DFT results

α-Al2O3 (R-3c), Sb-for-Al substitution (Sb(Al)), charge -1, spin 1/2, about C3 symmetry, nucleus: Al with 6 O at 1.85 to 2.00 Å, 4.63 Å from the atom with the most spin, mean of 3 alike
functional: HSE06
remark: the isotropic part lacks core polarization
isotropic ²⁷Al hyperfine coupling a: 5.47 MHz
axial ²⁷Al hyperfine coupling b (A∥ = a + 2b): 0.54 MHz